DFT results

CH3-terminated amorphous SiO2 (4.1 Si-CH3 nm⁻²), C atom (in a molecule with no bond to the surface; bonded to 2 H, O and C; one of 3 alike) of intact adsorbed (3-aminopropyl)triethoxysilane, surface concentration Γ = 0.69 nm⁻²
functional: PBEsol ΔSCF on r2SCAN+rVV10 geometries
remark: its lab check passed, but had no case like this; one small patch, and a learned potential made the glass
core-level C 1s binding energy (from the vacuum level of the adsorbate-free surface, calibrated to one measured line): 291.52 eV

aqueous cleavage of the Hf-O bond of Hf(OH)3-OTi(OH)3 (a cluster model of doped or mixed HfO2) by HCl, explicit solvation by 3 extra waters, 1 molar etchant in preassociated form, bond from metal to entering group formed first
functional: PBE0-D3(BJ)/SMD//B3LYP-D4
remark: this method missed its lab check; includes the metal's uptake of water; the metal may hold too few waters; forms with a further bridge, which can be much lower, were left out
Gibbs energy of the product complex relative to the separated reactants (25 °C): -27.1 kJ/mol

amorphous HfO2 with 6.7 OH/nm², band of the bend of OH bonded to two Hf (the 3rd highest in wavenumber of 5 such; 3 modes per cell), simulation cell of 1.2 nm²
functional: DFT (PBEsol)
remark: such values missed their lab check in r2SCAN+rVV10; one small patch, and a learned potential made the glass
harmonic wavenumber (intensity-weighted mean): 777 cm-1

amorphous In-Ga-Zn oxide (In:Ga:Zn = 1:3:2), 12 In atoms, defect-free, quenched sample 7
functional: LAK on r2SCAN geometries
remark: such values missed their lab check, which had only other elements; a learned potential made the glass
mean size of the quadrupole coupling C_Q of ¹¹⁵In (over all): 215 MHz
mean size of the quadrupole coupling C_Q of ¹¹⁵In (over the 7 bonded to 5 O): 221 MHz
mean size of the quadrupole coupling C_Q of ¹¹⁵In (over the 3 bonded to 6 O): 239 MHz

4H-SiC (P63mc) with P on 1.56% of the C sites (7.6×10²⁰ cm⁻³), periodic array of neutral dopants, site beside 4 Si (hexagonal), at the undoped r2SCAN lattice, site symmetry 3m, no spin-orbit coupling
functional: TASK on r2SCAN geometries
remark: the same calculation in HSE06 missed its lab check; another form is close in energy, and other methods may prefer it
calculated change in the band gap (undoped host with as many electrons in jellium): -0.020 eV
optical effective mass (undoped host with as many electrons in jellium): 0.407 m_e
unscreened plasma energy (undoped host with as many electrons in jellium): 1.60 eV

adsorbate-free Mo(110), Mo atom (in Cl4Mo; bonded to 4 Cl, and to 3 Mo of the surface) of the adsorbed product of the step MoCl5 → MoCl4* + Cl*, surface concentration Γ = 0.89 nm⁻²
functional: r2SCAN ΔSCF on r2SCAN+rVV10 geometries
remark: not checked against measurements; the product may have lower forms; less sure for a transition metal in a compound
core-level Mo 3d5/2 binding-energy shift (relative to Mo bonded to 6 C in gaseous hexacarbonylmolybdenum, after adding the adsorbate-free surface's work function): -2.41 eV
initial-state part of the Mo 3d5/2 shift (relative to Mo bonded to 6 C in gaseous hexacarbonylmolybdenum, after adding the adsorbate-free surface's work function): 0.68 eV
final-state (screening) part of the Mo 3d5/2 shift (relative to Mo bonded to 6 C in gaseous hexacarbonylmolybdenum, after adding the adsorbate-free surface's work function): -3.09 eV

diamond cubic Si [Fd-3m], In on Si's site next to Sb on Si's site, charge 0, atom: In with 3 Si at 2.50 Å and 1 Sb at 2.74 Å, part of the defect
functional: HSE06 ΔSCF on r2SCAN geometries
remark: such values missed their lab check, which had only other elements; one k-point can split like atoms by about 0.3 eV
core-level In 3d binding-energy shift (relative to In on Si's site at charge -1): 0.60 eV

aqueous conversion of [Co(C4H4O6)(H2O)4]⁺ (octahedral, singlet, ligand bound by 1 alcohol O and 1 carboxyl O, protonated at alcohol O and carboxyl O) to [Co(C4H5O6)(OH)(H2O)3]⁺ (octahedral, quintet, ligand bound by 1 alcohol OH and 1 carboxyl O, protonated at alcohol O, carboxyl O and coordinated alcohol O), balanced by liquid water; ligand, in any protonation state: L-tartrate
functional: LC-ωPBE-D3(BJ)/SMD//B3LYP-D4 with no outer waters
remark: not checked against measurements
standard Gibbs energy change at 25 °C: 44.4 kJ/mol

Os [P63/mmc], free-standing 0.47 nm thick (10-10) film, 4 atomic layers, both faces Os-terminated and cut 0.79 Å above the next layer, 300 K, current along [1-210]
functional: DFT (r2SCAN)
remark: not checked against measurements
ballistic conductance per width (Fermi level shifted by -0.2 eV): 8.42 G₀/nm
ballistic conductance per width (Fermi level shifted by -0.1 eV): 8.37 G₀/nm
ballistic conductance per width (Fermi level shifted by +0.1 eV): 9.12 G₀/nm
ballistic conductance per width (Fermi level shifted by +0.2 eV): 8.65 G₀/nm

non-crystalline In–Ga–Zn oxide with [In]:[Ga]:[Zn] = 2:1:2, In atom (neighbours O at 2.10, 2.12, 2.12, 2.23, 2.28 and 2.46 Å; nearest metal Ga at 2.93 Å; 5.3 Å from the defect) at an O vacancy (charge +1; the missing O was bonded to 2 In and 1 Ga; nearest metals In at 1.7 Å, In at 2.1 Å, Ga at 2.1 Å, Ga at 3.2 Å and Zn at 3.4 Å)
functional: LAK on r2SCAN geometries
remark: not checked against measurements; a learned potential made the glass; it may ionize in a larger cell; the isotropic part lacks core polarization; this form is never the stable one in HSE06
isotropic ¹¹⁵In hyperfine coupling: 73.9 MHz
principal ¹¹⁵In hyperfine value (smallest in size): 71.3 MHz
principal ¹¹⁵In hyperfine value (middle in size): 71.5 MHz
principal ¹¹⁵In hyperfine value (largest in size): 78.8 MHz

adsorbate-free Ru(0001), reaction NMe2* → MeN=CH2* + H* (ligand's decomposition on a metal; following HNMe2 → NMe2* + H), surface supercell of 1.01 nm²
functional: RPBE//r2SCAN+rVV10
remark: not checked against measurements
reaction energy: -0.23 eV

gaseous AsBr3, name: arsenic tribromide
functional: ωB97M-V without VV10//ωB97X-D3(BJ)
remark: not checked against measurements
mean static electronic polarizability: 14.8 Å³

short-circuited IrAl/BaTiO3/IrAl (001) heterostructure with Ir-terminated IrAl and with BaTiO3 in the tetragonal P4mm phase, 16 cation planes thick, ending in TiO2 below and BaO above, CsCl-type IrAl strained to fit the film, abrupt single-domain model, polarized away from the top interface, planes counted from the interface that the polarization points away from
functional: r2SCAN+rVV10
remark: not checked against measurements; the electrode is strained by up to 6.2%
out-of-plane polar cation-anion offset in cation plane 7: 0.12 Å
out-of-plane polar cation-anion offset in cation plane 8: 0.14 Å
out-of-plane polar cation-anion offset in cation plane 9: 0.12 Å
out-of-plane polar cation-anion offset in cation plane 10: 0.13 Å
out-of-plane polar cation-anion offset in cation plane 11: 0.11 Å
out-of-plane polar cation-anion offset in cation plane 12: 0.13 Å

gaseous CoCl2(NMe3), name: dichloro(trimethylamine)cobalt
functional: ωB97M-V//ωB97X-D3(BJ)
remark: a ground state's spin is unsure
change in the cation's energy on relaxing from the neutral's geometry (the cation is in loosely held pieces): -0.40 eV

gaseous ZnCpMe
functional: PBE0-D3(BJ)
dipole moment: 0.14 D
HOMO energy: -6.75 eV
calculated HOMO-LUMO gap: 6.44 eV
zero-point energy: 311.8 kJ/mol
standard entropy at 298 K: 355 J/(mol K)
harmonic wavenumber of the strongest infrared band: 807 cm-1

aqueous conversion of [Ti(C2H4NO2)(OH)3(H2O)] (distorted octahedral, singlet, ligand bound by 1 amine N and 1 carboxyl O) to [Ti(C2H4NO2)(OH)3] (trigonal bipyramidal, singlet, ligand bound by 1 amine N and 1 carboxyl O), balanced by liquid water; ligand, in any protonation state: glycinate
functional: r2SCAN-D4/SMD//B3LYP-D4 with no outer waters
remark: not checked against measurements
standard Gibbs energy change at 25 °C: 10.6 kJ/mol